[DFT (r2SCAN)] Se₅O₄ (P2), element: Se: mean Se 3d5/2 core-level shift due to screening = 0.64 eV
[DFT (r2SCAN)] Mg₂NiPtSn₂ (P4̄m2): formation enthalpy = -0.49 eV/atom